Calculated properties

NaRh2Si2 (space group I4/mmm) by DFT (PBEsol) -> resistivity of a square wire of width 8 nm at 300 K 26.1 μΩ cm